Computed values

the gas-phase dissociative electron attachment e⁻ + SiCl(NH3) → SiCl⁻ + NH3 / PBE0-D3(BJ)//ωB97X-D3(BJ) (remark: not checked against measurements) / thermochemical reaction threshold ΔE(0 K): -0.34 eV
ionizing electron–PH(OH) collision in the gas phase that yields the PH cation, a neutral OH fragment and 2 free electrons / ωB97M-V//ωB97X-D3(BJ) (remark: not checked against measurements) / thermochemical reaction threshold ΔE(0 K): 13.83 eV